First-principles data

ScNi₂Au (P4/mmm, #123), neutral Sc vacancy defect (VSc), 32 atoms/cell by r2SCAN+rVV10 → density of states within about 0.4 eV of the Fermi level 0.682 states/eV per atom
ZnHgGe2P2As2 (P1) by MACE-MPA-0 (machine-learned potential) → transverse speed of sound in a polycrystal 2.116 km/s, elastic Debye temperature 248.1 K
(010) monoclinic Pt₃Si surface, film thickness 7.8 Å by r²SCAN → surface energy 1.81 J/m2
Nb3In (Pm-3n), V substituting for Nb, 1 in 24 by GGA-PBEsol → substitution energy 0.36 eV